We ran Buckingham (force field) on titanium(IV) oxide-II (under uniaxial strain of +0.8% in the [001] direction) and found that its lowest Γ-point phonon frequency excluding acoustic modes (imaginary reported as negative) is 226.3 cm-1.